Simulation summary

r2SCAN predicts that IrCuZn in C2/m has a C46 of 3.2 GPa.

r²SCAN + spin-orbit coupling gives gittinsite (CaZrSi2O7) a SOC-induced valence-band spin splitting of 0.00 meV and a conduction-band spin splitting of 0.00 meV.